Computed values

Within GAM, Mn substituting for Al in TaCo2Al (Fm-3m) (1 in 8) is found to have a density of states within about 0.4 eV of the Fermi level of 0.373 states/eV per atom, a spin polarisation near the Fermi level of 38.94 %, a net spin moment of the cell of 20 μB and a largest spin moment on one atom of 3.616 μB. Si$_\text{In}$ in B1 InAs (25% Si doping) was studied in HSE06, where its density of states within about 0.4 eV of the Fermi level equals 0.300 states/eV per atom. Within PBEsol, Nb$_{48}$Te$_{15}$Br (Pm-3, no. 200) is found to have a density of states within about 0.4 eV of the Fermi level of 0.537 states/eV per atom. Within HSE06, a neutral Ni-on-Ag antisite in NiAgIn4 (P4/mmm) (24-atom cell) is found to have a density of states within about 0.4 eV of the Fermi level of 0.343 states/eV per atom. Within PBEsol, Ba$_\text{Ti}$ in Ti$_2$InN MAX phase (substituted fraction x = 1/16) is found to have a density of states within about 0.4 eV of the Fermi level of 0.570 states/eV per atom. Within PBEsol, a neutral Se vacancy (next to 1 Ta and 2 W) in a sheet of TaWS2Se2 (36-atom cell) (remark: doubtful: the cell isn't fully relaxed) is found to have a density of states within about 0.4 eV of the Fermi level of 0.419 states/eV per atom. Hf$_2$Zr$_2$NbS$_{10}$ (P3m1, no. 156) was studied in HSE06+D3(BJ), where its density of states within about 0.4 eV of the Fermi level equals 0.155 states/eV per atom. V substituting for Ir in CaIrO3 (P6322) (1 in 6) was studied in HSE06, where its density of states within about 0.4 eV of the Fermi level equals 0.066 states/eV per atom. V$_\text{Cu}^{0}$ (13-fold site) in BaCu$_4$As$_2$ (R-3m, no. 166) (28-atom supercell) was studied in r2SCAN, where its density of states within about 0.4 eV of the Fermi level equals 0.260 states/eV per atom. Within r2SCAN, Au$_5$Ag$_4$In$_3$ (Cm, no. 8) (remark: doubtful) is found to have a density of states within about 0.4 eV of the Fermi level of 0.251 states/eV per atom. Within HSE06, As$_\text{Cu}$ in NiAs-type SnCu (P6$_3$/mmc, no. 194) (6.25% As doping) is found to have a density of states within about 0.4 eV of the Fermi level of 0.308 states/eV per atom. Within r2SCAN, Br$_\text{S}$ in ZrPS (C2/m, no. 12) (substituted fraction x = 1/10) is found to have a density of states within about 0.4 eV of the Fermi level of 0.143 states/eV per atom.